First-principles data

## amorphous mixed oxide of indium, gallium and zinc in the atomic proportions 2:1:2, In atom (with a share of the trapped electrons; neighbours O at 2.21, 2.22, 2.34 and 2.64 Å; nearest metal Ga at 3.09 Å; 1.89 Å from the defect) at an O vacancy (charge 0; the missing O was bonded to 2 In and 1 Zn; nearest metals In at 1.9 Å, Zn at 2.3 Å, Zn at 2.6 Å, In at 2.7 Å and Zn at 3.2 Å)
DFT-r2SCAN results
remark: not checked against measurements; a learned potential made the glass; it may ionize in a larger cell; with the core hole its sign may differ
In 1s XPS binding energy shift (initial-state approximation) referenced to the mean of all In sites in the defect-free film: 0.12 eV
In 1s binding energy shift in the initial-state approximation, relative to the same atom without the defect: -0.02 eV

## amorphous In-Zn oxide (In:Zn = 1:3), In atom (bonded to 5 O; 3.39 Å from the defect) at interstitial H (charge -1; as a hydroxyl; nearest metals In at 2.4 Å, In at 2.5 Å, Zn at 2.6 Å, Zn at 2.8 Å and In at 3.0 Å)
DFT-r2SCAN results
remark: not checked against measurements; a learned potential made the glass; it may ionize in a larger cell; metals trap two of the electrons, and in HSE06 such forms are almost never as stable as charge +1; without the cell's charged background, about 0.2 eV higher per unit of positive charge; with the core hole its sign may differ
In 1s XPS binding energy shift (initial-state approximation) referenced to the mean of all In sites in the defect-free film: -0.37 eV
In 1s binding energy shift in the initial-state approximation, relative to the same atom without the defect: -0.03 eV

## amorphous oxide of In and Ga in the atomic ratio 2:1, In atom (bonded to 6 O; 3.02 Å from the defect) at an O vacancy (charge 0; the missing O was bonded to 1 In and 2 Ga; nearest metals Ga at 1.5 Å, In at 2.1 Å, Ga at 2.1 Å, In at 3.0 Å and In at 3.5 Å)
DFT-r2SCAN results
remark: not checked against measurements; a learned potential made the glass; with the core hole its sign may differ
In 1s XPS binding energy shift (initial-state approximation) referenced to the mean of all In sites in the defect-free film: 0.07 eV
In 1s binding energy shift in the initial-state approximation, relative to the same atom without the defect: 0.10 eV

## amorphous mixed oxide of indium, gallium and zinc in the atomic proportions 3:1:1, In atom (bonded to 6 O; 3.12 Å from the defect) at an O vacancy holding two H (charge 0; as two H on metals; the missing O was bonded to 1 In and 2 Ga; nearest metals Ga at 2.0 Å, Ga at 2.2 Å, In at 2.7 Å, In at 3.4 Å and In at 3.6 Å)
DFT-r2SCAN results
remark: not checked against measurements; a learned potential made the glass; with the core hole its sign may differ
In 1s XPS binding energy shift (initial-state approximation) referenced to the mean of all In sites in the defect-free film: 0.24 eV
In 1s binding energy shift in the initial-state approximation, relative to the same atom without the defect: 0.28 eV

## amorphous oxide of In and Ga in the atomic ratio 3:1, In atom (bonded to 6 O; 3.63 Å from the defect) at interstitial H (charge -1; as H on metal; nearest metals Ga at 1.7 Å, In at 2.3 Å, Ga at 2.9 Å, Ga at 3.2 Å and In at 3.3 Å)
DFT-r2SCAN results
remark: not checked against measurements; a learned potential made the glass; usually not the lowest form at this charge; without the cell's charged background, about 0.2 eV higher per unit of positive charge; with the core hole its sign may differ
In 1s XPS binding energy shift (initial-state approximation) referenced to the mean of all In sites in the defect-free film: -0.21 eV
In 1s binding energy shift in the initial-state approximation, relative to the same atom without the defect: -0.13 eV

## amorphous In-Ga-Zn oxide (In:Ga:Zn = 2:1:1), In atom (neighbours O at 2.13, 2.16, 2.17 and 2.28 Å; H at 1.75 Å; nearest metal Ga at 3.16 Å; 1.75 Å from the defect) at two interstitial H from a split H2 (charge 0; as one H on metal and a hydroxyl; the metals nearest to either H are In at 1.7 Å, Zn at 2.5 Å, Ga at 2.6 Å, In at 2.6 Å and Ga at 3.0 Å)
DFT-r2SCAN results
remark: not checked against measurements; a learned potential made the glass; the structure isn't a minimum in HSE06; with the core hole its sign may differ
In 1s XPS binding energy shift (initial-state approximation) referenced to the mean of all In sites in the defect-free film: -0.04 eV
In 1s binding energy shift in the initial-state approximation, relative to the same atom without the defect: -0.60 eV

## amorphous In-Ga-Zn oxide (In:Ga:Zn = 2:1:3), In atom (with a share of the trapped electrons; neighbours O at 2.09, 2.11, 2.17, 2.29 and 2.49 Å; nearest metal In at 2.72 Å; 2.26 Å from the defect) at an O vacancy holding one H (charge -1; as H on metal; the missing O was bonded to 2 In and 2 Zn; nearest metals In at 1.4 Å, In at 2.3 Å, Zn at 2.4 Å, Zn at 3.1 Å and Zn at 3.1 Å)
DFT-r2SCAN results
remark: not checked against measurements; a learned potential made the glass; it may ionize in a larger cell; metals trap two of the electrons, and in HSE06 such forms are almost never as stable as charge +1; without the cell's charged background, about 0.2 eV higher per unit of positive charge; with the core hole its sign may differ
In 1s XPS binding energy shift (initial-state approximation) referenced to the mean of all In sites in the defect-free film: -0.27 eV
In 1s binding energy shift in the initial-state approximation, relative to the same atom without the defect: 0.04 eV

## amorphous In-Ga-Zn oxide (In:Ga:Zn = 10:1:1), In atom (bonded to 6 O; 3.83 Å from the defect) at interstitial H (charge -1; as H on metal; nearest metals In at 1.7 Å, Zn at 2.2 Å, Ga at 3.0 Å, In at 3.1 Å and In at 3.5 Å)
DFT-r2SCAN results
remark: not checked against measurements; a learned potential made the glass; usually not the lowest form at this charge; includes a lasting rearrangement of the glass; without the cell's charged background, about 0.2 eV higher per unit of positive charge; with the core hole its sign may differ
In 1s XPS binding energy shift (initial-state approximation) referenced to the mean of all In sites in the defect-free film: -0.05 eV
In 1s binding energy shift in the initial-state approximation, relative to the same atom without the defect: -0.03 eV

## amorphous In-Ga-Zn oxide (In:Ga:Zn = 1:4:1), In atom (bonded to 5 O; 2.31 Å from the defect) at an O vacancy (charge +2; the missing O was bonded to 2 In and 1 Ga; nearest metals In at 2.3 Å, Ga at 2.7 Å, In at 2.8 Å, Ga at 3.1 Å and Ga at 3.3 Å)
DFT-r2SCAN results
remark: not checked against measurements; a learned potential made the glass; without the cell's charged background, about 0.2 eV higher per unit of positive charge; with the core hole its sign may differ
In 1s XPS binding energy shift (initial-state approximation) referenced to the mean of all In sites in the defect-free film: -0.04 eV
In 1s binding energy shift in the initial-state approximation, relative to the same atom without the defect: -0.09 eV

## amorphous In-Zn oxide (In:Zn = 2:1), In atom (bonded to 4 O; 3.17 Å from the defect) at an O vacancy holding two H (charge 0; as two H on metals; the missing O was bonded to 4 In; nearest metals In at 1.9 Å, In at 2.1 Å, In at 2.4 Å, In at 2.6 Å and In at 3.4 Å)
DFT-r2SCAN results
remark: not checked against measurements; a learned potential made the glass; with the core hole its sign may differ
In 1s XPS binding energy shift (initial-state approximation) referenced to the mean of all In sites in the defect-free film: 0.55 eV
In 1s binding energy shift in the initial-state approximation, relative to the same atom without the defect: -0.10 eV

## amorphous mixed oxide of indium, gallium and zinc in the atomic proportions 1:2:1, In atom (bonded to 4 O; to 5 O without the defect; 2.23 Å from the defect) at an O vacancy (charge 0; the missing O was bonded to 2 In and 1 Ga; nearest metals Zn at 1.5 Å, Ga at 1.8 Å, In at 2.2 Å, In at 2.4 Å and In at 3.7 Å)
DFT-r2SCAN results
remark: not checked against measurements; a learned potential made the glass; with the core hole its sign may differ
In 1s XPS binding energy shift (initial-state approximation) referenced to the mean of all In sites in the defect-free film: 0.62 eV
In 1s binding energy shift in the initial-state approximation, relative to the same atom without the defect: 0.55 eV

## amorphous oxide of In and Zn in the atomic ratio 1:2, In atom (with a share of the trapped electrons; neighbours O at 2.10, 2.13, 2.17 and 2.18 Å; nearest metal In at 2.91 Å; 2.94 Å from the defect) at interstitial H (charge -1; as a hydroxyl; nearest metals Zn at 2.5 Å, Zn at 2.6 Å, Zn at 2.7 Å, Zn at 2.8 Å and Zn at 2.9 Å)
DFT-r2SCAN results
remark: not checked against measurements; a learned potential made the glass; it may ionize in a larger cell; metals trap two of the electrons, and in HSE06 such forms are almost never as stable as charge +1; includes a lasting rearrangement of the glass; without the cell's charged background, about 0.2 eV higher per unit of positive charge; with the core hole its sign may differ
In 1s XPS binding energy shift (initial-state approximation) referenced to the mean of all In sites in the defect-free film: 0.09 eV
In 1s binding energy shift in the initial-state approximation, relative to the same atom without the defect: -0.07 eV